DFT results

formula & symmetry & system & experimental value & method & remark & result \\
\hline
4H-SnS2 & P63mc & As substituting for S (site 2 of 2), 1 in 16 & - & RPBE+D3 & - & largest spin moment on one atom 0.456 μB \\
titanium monosilicide (TiSi) & Cmmm & - & - & revPBE & - & density of states within about 0.2 eV of the Fermi level 0.549 states/eV per atom \\
MoWSe4 & - & Cr substituting for W in a sheet, 25% Cr & - & DFT-PBE & doubtful & electron affinity 3.9 eV \\
In6Te5S & - & sheet & - & DFT-PBEsol & doubtful & ionization potential 5.3 eV \\
PtPdGeSi & P2$_1$/m & (010) surface plane, 3.6 Å thick film & - & DFT-r2SCAN & - & density of states within about 0.2 eV of the Fermi level 0.602 states/eV per atom \\
antifluorite potassium sulfide & - & P at the S position, 1 out of 8 & - & DFT-PBEsol & - & net spin moment of the cell 1.001 μB; largest spin moment on one atom 0.316 μB \\
Ti$_3$MnO$_8$ & P6$_3$mc & - & - & HSE03 & - & calculated widest gap near the Fermi level 3.145 eV; calculated gap between filled and empty levels 3.145 eV; largest spin moment on one atom 3.075 μB \\
ordered Li$_{0.8}$Na$_{0.2}$F & I4/mmm & Cd at the Li position (site 1 of 2), 1 out of 20 & - & DFT-r2SCAN & - & substitution energy 5.7 eV \\
L11 NiCu & - & - & - & DFT-PBEsol & - & calculated band gap 0.0 eV \\
zinc-blende cadmium selenide & - & (110) surface plane, 6.6 Å thick film & - & DFT (LDA) & - & surface energy 0.5 J/m² \\
W2MoS5Se & - & neutral S-on-W antisite (next to 5 S and 1 Se) in a sheet, 27-atom cell & - & HSE06@PBE & doubtful & electron affinity 4.7 eV \\
SnSiO4 & Cmmm & - & - & DFT-HSE06 & - & calculated band gap 4.1 eV \\
orthorhombic tridymite (silica) & C222$_1$ & (110) surface plane, 13.0 Å thick film & SiO2 (amorphous): ionisation energy = 9.4 eV & DFT-PBE & - & ionization potential 6.5 eV \\
Ga$_4$GeS$_8$ & C2/m & (110) surface plane, 7.0 Å thick film & - & DFT-r2SCAN & doubtful: the cells may differ in a second way, such as a distortion that only some of them made, so their differences needn't come from the stated change & ionization potential 6.7 eV \\
V2MoReS8 & - & sheet & - & DFT-PBE & - & work function 5.8 eV \\
PtPdSi2 & Pmc21 & (010) surface, 6.0 Å film & - & DFT-r2SCAN & - & work function 4.9 eV \\